DFT results

Q: What does r²SCAN+SOC give for Cd_Zn (site 3 of 3) in Ti2Zn5Sn intermetallic (Pbam, No. 55) (sublattice concentration 1/20)?
A: The D(E) averaged from about 0.4 eV below to about 0.4 eV above EF is 0.408 states/eV per atom.

Task: estimate the rev-vdW-DF2 result for Br at the As position (6-fold site) in tungsten diarsenide (C2/m, no. 12) (4.17% Br doping).
Answer: D(E) averaged from about 0.4 eV below to about 0.4 eV above EF 0.473 states/eV per atom

Q: What does OFR2 give for a neutral Sb vacancy in a sheet of Cu2Sb2Se5 (36-atom cell)?
A: The D(E) averaged from about 0.4 eV below to about 0.4 eV above EF is 0.474 states/eV per atom.

Task: estimate the r²SCAN result for PtSi2 (Pnnm).
Answer: D(E) averaged from about 0.4 eV below to about 0.4 eV above EF 0.304 states/eV per atom

Q: What does LDA give for strontium palladium copper antimonide (Sr2Pd3CuSb4) (P-4m2, No. 115)?
A: The D(E) averaged from about 0.4 eV below to about 0.4 eV above EF is 0.398 states/eV per atom.

Task: estimate the SCAN+rVV10 result for wolframite-type FeMoO4 (P2/c, No. 13).
Answer: D(E) averaged from about 0.4 eV below to about 0.4 eV above EF 0.423 states/eV per atom, spin polarization near EF -99.61 % and largest on-site spin moment 3.815 μ_B

Task: estimate the r²SCAN+rVV10 result for PtTa2S4Se2 (C2/m).
Answer: D(E) averaged from about 0.4 eV below to about 0.4 eV above EF 0.139 states/eV per atom

Q: What does GGA-PBEsol give for Pb_Sb in americium antimonide (AmSb) (R-3m, No. 166) (sublattice concentration 1/14) (remark: doubtful)?
A: The D(E) averaged from about 0.4 eV below to about 0.4 eV above EF is 2.263 states/eV per atom.

Task: estimate the HSE result for v_Ti^{0} in TiPd2Zn3 intermetallic (P4mm, No. 99) (calculated in a cell of 24 atoms).
Answer: D(E) averaged from about 0.4 eV below to about 0.4 eV above EF 0.349 states/eV per atom, spin polarization near EF 2.81 %, net magnetic moment of the simulation cell (spin only) 1.268 μ_B and largest on-site spin moment 0.835 μ_B

Task: estimate the r²SCAN result for W_Nb in Zr3NbCu2 intermetallic (P4/mmm, No. 123) (sublattice concentration 1/4).
Answer: D(E) averaged from about 0.4 eV below to about 0.4 eV above EF 1.083 states/eV per atom

Q: What does GGA-PBEsol give for Au2CuZn4 intermetallic (R-3m, No. 166) (remark: doubtful)?
A: The D(E) averaged from about 0.4 eV below to about 0.4 eV above EF is 0.253 states/eV per atom.

Task: estimate the rVV10 result for platinum telluride (PtTe) (R-3m, No. 166).
Answer: D(E) averaged from about 0.4 eV below to about 0.4 eV above EF 0.500 states/eV per atom

Q: What does HSE12 give for La6Zn17GaIn6 (C2)?
A: The D(E) averaged from about 0.4 eV below to about 0.4 eV above EF is 0.317 states/eV per atom.

Task: estimate the r²SCAN result for Pd_Ni^{0} in a sheet of tantalum palladium nickel telluride (TaPdNiTe3) (calculated in a cell of 36 atoms) (remark: doubtful).
Answer: D(E) averaged from about 0.4 eV below to about 0.4 eV above EF 0.406 states/eV per atom

Task: estimate the LDA result for Pt_Hf^{0} in Mg2HfPt3 intermetallic (P-3m1, No. 164) (calculated in a cell of 36 atoms).
Answer: D(E) averaged from about 0.4 eV below to about 0.4 eV above EF 0.453 states/eV per atom

Q: What does BEEF-vdW give for Hf2WPt intermetallic (Cmmm, No. 65)?
A: The D(E) averaged from about 0.4 eV below to about 0.4 eV above EF is 0.682 states/eV per atom.

Q: What does GGA-PBEsol give for YCo4Ni8 intermetallic (C2/m, No. 12)?
A: The D(E) averaged from about 0.4 eV below to about 0.4 eV above EF is 1.410 states/eV per atom, the spin polarization near EF is -62.28 % and the largest on-site spin moment is 1.587 μ_B.

Task: estimate the r²SCAN+D3(BJ) result for I_S (3-fold site) in bismuth sulfide (Bi3S4) (R-3m, No. 166) (sublattice concentration 1/16).
Answer: D(E) averaged from about 0.4 eV below to about 0.4 eV above EF 0.360 states/eV per atom

Task: estimate the BLYP result for tantalum nickel silicide (Ta2NiSi2) (C2/m, No. 12).
Answer: D(E) averaged from about 0.4 eV below to about 0.4 eV above EF 0.293 states/eV per atom

Task: estimate the AM05 result for titanium tungsten silicide (Ti2WSi2) (P4/mbm, No. 127).
Answer: D(E) averaged from about 0.4 eV below to about 0.4 eV above EF 0.469 states/eV per atom

Task: estimate the GGA-PBEsol result for Si_C (site 1 of 2) in molybdenum carbide (Mo2C) (P-31m, No. 162) (sublattice concentration 1/9).
Answer: D(E) averaged from about 0.4 eV below to about 0.4 eV above EF 0.593 states/eV per atom

Task: estimate the r²SCAN+SOC result for Ba2Al intermetallic (P-62m, No. 189).
Answer: D(E) averaged from about 0.4 eV below to about 0.4 eV above EF 1.139 states/eV per atom

Task: estimate the GGA-PBEsol result for v_Co^{0} in gadolinium cobalt silicide (GdCo2Si2) (I4/mmm, No. 139) (calculated in a cell of 40 atoms).
Answer: D(E) averaged from about 0.4 eV below to about 0.4 eV above EF 0.612 states/eV per atom, net magnetic moment of the simulation cell (spin only) 0.000 μ_B and largest on-site spin moment 7.019 μ_B

Task: estimate the r²SCAN+D3(BJ)+SOC result for a neutral Ir vacancy in IrB3 (P63/mmc) (32-atom cell).
Answer: D(E) averaged from about 0.4 eV below to about 0.4 eV above EF 0.290 states/eV per atom

Q: What does TM give for YPdAuAg intermetallic (I-4m2, No. 119)?
A: The D(E) averaged from about 0.4 eV below to about 0.4 eV above EF is 0.446 states/eV per atom.

Task: estimate the rev-vdW-DF2 result for Si6C (R3m).
Answer: D(E) averaged from about 0.4 eV below to about 0.4 eV above EF 0.092 states/eV per atom

Q: What does rVV10 give for S_Pt^{0} (site 1 of 5) in ordered PtS0.2Se1.6Te0.2 (P3m1, No. 156) (calculated in a cell of 45 atoms)?
A: The D(E) averaged from about 0.4 eV below to about 0.4 eV above EF is 0.307 states/eV per atom.

Q: What does MS1 give for delta-WN (P-6m2)?
A: The D(E) averaged from about 0.4 eV below to about 0.4 eV above EF is 0.507 states/eV per atom.

Q: What does LDA give for Ti3Ni5 intermetallic (Amm2, No. 38)?
A: The D(E) averaged from about 0.4 eV below to about 0.4 eV above EF is 0.901 states/eV per atom.

Q: What does GGA-PBEsol give for Mg_Rh^{0} in Mg2RhAu intermetallic (P4/mmm, No. 123) (calculated in a cell of 32 atoms)?
A: The D(E) averaged from about 0.4 eV below to about 0.4 eV above EF is 0.309 states/eV per atom.

Task: estimate the GGA-PBEsol result for Lu_Y in MgY2Sn9 intermetallic (P4/mmm, No. 123) (sublattice concentration 1/4).
Answer: D(E) averaged from about 0.4 eV below to about 0.4 eV above EF 0.468 states/eV per atom

Task: estimate the optB88-vdW result for Zn_Cu in TiCuAl intermetallic (I4mm, No. 107) (sublattice concentration 1/9).
Answer: D(E) averaged from about 0.4 eV below to about 0.4 eV above EF 0.671 states/eV per atom